Calculations on a (110) slab of Zn₄P₆ON₁₂ (No. 217) (terminated by half a plane of P, with 2 N, Zn and P₂N₃ beneath) with DFT-r2SCAN yield an outer atoms move out from slab middle (P) of 0.12 Å.

Calculations on interstitial Li in Li2MgSi (P-43m) with DD-RSH-CAM yield a transition level above valence band (+1/0) of 0.43 eV and a transition level below conduction band (+1/0) of 0.02 eV.

Calculations on a (10-11) slab of La₅Si₃O₁₃ (No. 176) (terminated by half a plane of O, with La, O, half a plane of O and LaSiO beneath, from the bulk band edges) with DFT-HSE06 yield an electron affinity of 2.0 eV.

With r2SCAN with HSE06 band edges, we obtain for substitutional Li on the Be site in Be₂PN₃ (No. 36) (at the allowed chemical potentials that minimize its formation energy) (remark: further charges may be stable) a formation energy with Fermi level at valence band top (charge 0) of 2.51 eV and a formation energy with Fermi level at valence band top (charge -1) of 3.88 eV.

Calculations on the (10-10) surface of Tb3Co11B4 (P6/mmm) (ending in Tb3Co3 over CoB2 and, on the other side, ending in CoB2 over 6 Co) with DFT-r2SCAN yield a mean surface energy of 2.30 J/m² and a mean tensile surface stress averaged over directions of 1.8 N/m.

Calculations on substitutional Al on the Si site in chalcopyrite ZnSiSb₂ (at the allowed chemical potentials that minimize its formation energy) with r2SCAN+rVV10 with HSE06 band edges yield a formation energy with Fermi level in mid gap of -0.37 eV.

With DFT-HSE06, we obtain for a (011) slab of MgNb₂O₄ (No. 57) (Nb-terminated, with 2 O beneath, from the bulk band edges) an electron affinity of 1.6 eV.

With DFT-r2SCAN, we obtain for a (001) slab of monoclinic LaTaO₄ (O-terminated, with La beneath) an outer atoms move out from slab middle (O) of -0.03 Å.

Calculations on the (100) surface of BaCuV2O7 (Pnma) (ending in Ba over 2 O) with DFT-r2SCAN yield a surface energy of 0.5 J/m2.

Calculations on a (100) slab of NpOs₂ (No. 227) (terminated by 2 Os, with Np beneath and, on the other side, Np-terminated, with 2 Os beneath) with DFT-r2SCAN yield a mean surface energy of 2.43 J/m² and a mean tensile surface stress averaged over directions of 1.9 N/m.

With r2SCAN+U, we obtain for a random alloy of GdTi0.5Cr0.5O3 (Pnma) a mixing energy of 5.3 meV/atom, an interaction parameter of 0.106 eV per shared site, a net spin moment of 1.00 μB/atom, a density of 7.34 g/cm³ and a volume above Vegard's law of 0.2 %.

Calculations on the (100) surface of Sr5In2Bi6 (Pbam) (ending in Bi (out of SrBi) over Sr (out of SrBi2), In, Sr, Bi, SrBi, 2 Bi (out of SrBi2), Sr (out of SrBi) and In) with r2SCAN+rVV10 yield a work function of 3.3 eV.

With DFT-r2SCAN, we obtain for a (100) slab of B2 NiGa (terminated by half a plane of Ga, with Ni beneath) a surface energy of 1.8 J/m2.

With DFT-r2SCAN, we obtain for the Nb-Hf pair (Nb_Zr–Hf_Zr) in monoclinic ZrO₂ a lowest energy found relative to the nearest pair (charge +1, 4.56 Å apart) of 0.00 eV.

Calculations on substitutional Cl on the O site in Na₅Nd₄Si₄O₁₆F (No. 82) (8g site at (0.11, 0.38, 0.03)) with DD-RSH-CAM (remark: 4f levels left out) yield a transition level above valence band (+1/-1) of 6.78 eV and a transition level below conduction band (+1/-1) of 1.66 eV.

Calculations on diffusion of interstitial Zn in bixbyite Y₂O₃ (neutral charge state) with RPA+ on r2SCAN's orbitals (remark: In r2SCAN a form with the displaced host atom further from the guest, or the host further rearranged, lies up to 0.4 eV below the lowest compact form; this method missed its lab check) yield a migration barrier (in all three dimensions) of 0.31 eV.